With SCAN, we obtain for Ti3Co2RuSi3 [No. 38] (remark: doubtful: it includes the strain energy of another functional's geometry) an energy of mixing from TiCoSi and TiRuSi in the P-62m structure of 6.609 meV/atom.